Computed values

DFT-PBEsol gives Te₂SeSO₈ (Cm) (remark: without LO-TO splitting) a highest phonon wavenumber at q = 0 (without LO–TO splitting) of 944 cm^-1.

MACE-MPA-0 (machine-learned potential) predicts that Nb₅Ag (Cmmm) (remark: without LO-TO splitting) has a highest phonon wavenumber at q = 0 (without LO–TO splitting) of 197 cm^-1.

DFT-r2SCAN predicts that cobalt mononitride (CoN) (F4̄3m) (under 3 GPa pressure) (remark: without LO-TO splitting) has a highest phonon wavenumber at q = 0 (without LO–TO splitting) of 655 cm^-1.

DFT-PBEsol gives SrZrPd₂ (P4/mmm) (ε_biax = -1% in the (001) plane) (remark: doubtful: the k-mesh, or the interpolation on it, may be too coarse; without LO-TO splitting) a highest phonon wavenumber at q = 0 (without LO–TO splitting) of 182 cm^-1.